First-principles data

1. Cu$_{3}$Co(PO$_{4}$)$_{4}$ (Pm, no. 6): r²SCAN+U E$_{f}$ -1.72 eV/atom
2. C$_{4}$H$_{10}$ClF$_{2}$N (P2$_{1}$/c, no. 14): r²SCAN+rVV10 E$_{f}$ -0.52 eV/atom